B2 Be1 Na2 O5 (C2/c, No. 15), nitrogen substitutional on oxygen, site 4e at 0 0.43 0.25 / r2SCAN with HSE06 band edges / unpaired electron number in the q = +3 state: 0.00 / unpaired electron number in the q = 0 state: 1 / unpaired electron number in the q = -1 state: 0.00
delta-diyttrium trisulfide(10-2) surface, S-terminated, with S and 2 S beneath, from the bulk band edges / DFT (r2SCAN) / conduction band minimum below the vacuum level: 4.59 eV
Cd1 Se5 Zn4(001) surface (I-4m2, No. 119), terminated by a half-occupied layer of Zn, with Se, Zn, Se and Cd beneath, from the bulk band edges / DFT (r2SCAN) / VBM depth below vacuum: 5.68 eV
Au1 Cu1 S3 Se1(001) surface (P21/m, No. 11), S-terminated, with Cu beneath, from the bulk band edges / DFT (r2SCAN) / conduction band minimum below the vacuum level: 4.72 eV
B5 I1 Mg8 N10 (Imma, No. 74), boron on the nitrogen site, site 16j at 0.14 0.12 0.1 / r2SCAN with HSE06 band edges (remark: further charges may be stable) / zero-phonon line for electron capture in charge state +1: 2.03 eV / lattice relaxation energy for electron capture by the +1 charge state: 2.22 eV
Ga4Al5 (Cmmm), (010) surface, ending in Ga2Al over 3 Al / DFT (r2SCAN) / outward shift δz of outer Al atoms with respect to mid-slab: -0.01 Å / outward shift δz of outer Ga atoms with respect to mid-slab: 0.15 Å
magnesium monoxide (MgO), interstitial sulfur diffusion, +2 charge state / DFT (r2SCAN) / (1 1 1) in-plane migration barrier: 0.33 eV / upper bound to the energy barrier for migration in three dimensions: 0.39 eV
Ca1 Ni3(0001) surface (R-3m, No. 166), Ca-terminated, with 3 Ni beneath / DFT (r2SCAN) / electron work function: 2.08 eV
Ba3 Lu2 O6(103) surface (I4/mmm, No. 139), Ba-terminated, with 2 O beneath / DFT (r2SCAN) / surface energy: 0.90 J m-2
Mn2 S6 Ta1(20-3) surface (C2/m, No. 12), terminated by S (out of TaS2), with S (out of MnS2), MnS (out of MnS2), TaS (out of TaS2) and S beneath / r2SCAN+rVV10 / electron work function: 5.90 eV
Cr1 La2 O6 (C2/c, No. 15), neutral chromium vacancy defect, Cr-rich / DFT (r2SCAN) / E_form: 9.51 eV
As5 Ba1 Ni9 (P63/mmc, No. 194), copper dissolved at low concentration / DFT (r2SCAN) (remark: it replaces Ni) / heat of solution ΔH_sol at the solubility limit: -0.01 eV / relaxation volume ΔV_rel: 1.8 Å³ per solute atom